First-principles data

DFT-LDA predicts that vacancy-ordered double perovskite TcCs2Cl6 has a TD-DFT reflectivity R at λ = 58.4 nm of 13.0 %, a TD-DFT reflectivity R at λ = 30.4 nm of 0.35 %, an attenuation length at a wavelength of 58.4 nm from time-dependent DFT of 9.3 nm and an attenuation length at a wavelength of 30.4 nm from time-dependent DFT of 76.4 nm.